Calculated properties

[GGA-PBEsol] rhombohedral Ru2Te3 (R-3, rhombohedral): density ρ = 8.876 g/cc, average nearest-neighbour interatomic distance = 2.618 Å, a-axis lattice constant = 6.815 Å, unit-cell parameter c = 16.32 Å, average distance from the Ru site to the atoms in its nearest-neighbour shell = 2.671 Å
[GGA-PBEsol] tetragonal La2Pt5Si2 (P4/mmm, tetragonal): density ρ = 13.32 g/cc, average nearest-neighbour interatomic distance = 2.630 Å, a-axis lattice constant = 4.285 Å, unit-cell parameter c = 8.890 Å, average distance from the La site to the atoms in its nearest-neighbour shell = 3.133 Å
[HSE] orthorhombic Ca8BiAsTe4Br2 (C222, orthorhombic): density ρ = 4.224 g/cc, average nearest-neighbour interatomic distance = 3.059 Å, a-axis lattice constant = 8.934 Å, lattice parameter b = 12.54 Å, unit-cell parameter c = 8.941 Å, mean distance between the arsenic site and the 6 closest atoms = 2.970 Å
[GGA-PBEsol] C8H28F10N4O2Ti2 (P21/c), at 2.5 GPa (remark: not the ground state): density ρ = 2.054 g/cc, average nearest-neighbour interatomic distance = 1.230 Å, minimum distance from C to its nearest neighbors = 1.096 Å, distance from C to its farthest first-shell neighbor = 1.101 Å, volume change = -12.68 %